First-principles data

| crystal | space group | case | method | remark | WF [eV] | measured |
|---|---|---|---|---|---|---|
| Pb3STe2 (100) surface | I4/mmm, no. 139 | 6.7 Å film | PBEsol | - | 4.36 | - |
| TiMoN2 | P63/mmc | (11-20) surface, 7.2 Å film | PBE | - | 3.68 | - |
| NiCu (110) surface | C2/m, no. 12 | 7.1 Å film | PBEsol | - | 4.52 | - |
| HfNbS4 | P2/m, no. 10 | atomically thin sheet, 2 layers | PBE | - | 5.45 | - |
| L12 AuCu3 | Pm-3m | (111) surface, 6.5 Å film | PBEsol | - | 4.99 | - |
| tetragonal WSi2 | I4/mmm | (110) surface, 6.8 Å film | PBE | - | 4.51 | WSi2 (I4/mmm): work function = 4.62 eV |
| ordered Ga0.25Al0.75 | - | (100)-oriented slab, about 13 Å thick ({211} on the underlying cubic axes) | PBE | - | 4.15 | - |
| ε-Cu3Sn | Pmmn | (100) surface, 4.3 Å film | PBE | - | 4.44 | - |
| HfZrAs4 | Pmn21 | (100) surface, 7.3 Å film | LDA | - | 4.64 | - |
| IrRhPd2 (010) surface | C2/m, no. 12 | 5.4 Å film | LDA | - | 5.13 | - |
| Nb4N5 (001) surface | I4/m, no. 87 | 6.4 Å film | rev-vdW-DF2 | - | 3.42 | - |
| TaNbC (11-20) surface | P3m1, no. 156 | 6.2 Å film | PBEsol | - | 3.55 | - |
| ZrGeTe | P4/nmm | (100) surface, 7.8 Å film | LAK | doubtful | 4.26 | - |
| Hf4N3 (100) surface | I4/mmm, no. 139 | 4.5 Å film | r2SCAN | - | 2.62 | - |
| PtAs2 (001) surface | C2/m, no. 12 | 22.1 Å film | optB88-vdW | - | 4.69 | - |
| ordered PdGe0.5Si0.5 (100) surface | P2_1, no. 4 | 4.9 Å film | PBEsol | - | 4.58 | - |